First-principles data

compound, system, method, remark, result
all-amorphous SiO2-on-InGaZnO4 stack, O atom (bonded to 2 Ga at 1.84 to 1.85 Å and 1 In at 2.37 Å; 1.9 Å from the defect's centre; 3.8 Å into the amorphous InGaZnO4 from the interface) at a Ga vacancy with added H (charge 0; 2.8 Å into the amorphous InGaZnO4 from the interface) in a stack, PBEsol ΔSCF on HSE06 geometries, atoms' shifts narrowly missed their lab check; one small model of the interface; includes a wider rearrangement of the stack, "O 1s binding energy shift relative to the average inside the defect-free amorphous InGaZnO4 -0.03 eV; initial-state term of the O 1s XPS chemical shift, measured from the mean peak position within the amorphous InGaZnO4 layer of the model without the defect -0.23 eV; screening contribution to the O 1s binding-energy shift with respect to the average inside the a-InGaZnO4 without the defect 0.20 eV"
SiO2 layer on the 4H-SiC(11-20) surface, O atom (bonded to 2 Si at 1.62 to 1.63 Å with an angle of 139°; 3.2 Å from the defect's centre; 3.5 Å into the amorphous SiO2 from the interface) at interstitial C (charge -1; spin moment 1 μB; 4.5 Å into the amorphous SiO2 from the interface) in a stack, r2SCAN ΔSCF on HSE06 geometries, atoms' shifts narrowly missed their lab check; one small model of the interface; the mean of any spin-split line, O 1s binding energy shift relative to the average inside the defect-free amorphous SiO2 -0.24 eV
SiO2 on diamond(111), O atom (bonded to 2 Si at 1.60 Å with an angle of 153°; 4.9 Å into the amorphous SiO2 from the interface) in a stack, HSE06 ΔSCF, atoms' shifts narrowly missed their lab check; one small model of the interface, O 1s binding energy shift relative to the average inside the amorphous SiO2 -0.03 eV
amorphous InGaZnO4, "O atom (neighbours Ga at 1.85 Å (which has 5 O), In at 2.08 Å (4 O), In at 2.10 Å (6 O); 3.79 Å from the defect) at an O vacancy (charge 0; the missing O was bonded to 3 In and 1 Ga; nearest metals In at 1.9 Å, In at 2.0 Å, In at 2.5 Å, Ga at 2.5 Å and Ga at 2.9 Å)", r2SCAN ΔSCF, not checked against measurements; a learned potential made the glass, O 1s core-level binding energy shift relative to the O average in the defect-free film -0.24 eV